DFT results

1. Pb$_{3}$Zn$_{2}$S$_{5}$ (C2/m, no. 12): PBEsol bulk modulus K 34 GPa
2. HfMn$_{4}$Ga (F-43m, no. 216), Ge substitutional on Ga (Ge$_\text{Ga}$), 1/4 substitution: PBEsol+DMFT (remark: doubtful: the result may owe much to the strain of another method's geometry) largest local d moment surviving at long times in the paramagnet 1.481 Bohr magnetons, maximum equal-time d-shell moment 2.506 Bohr magnetons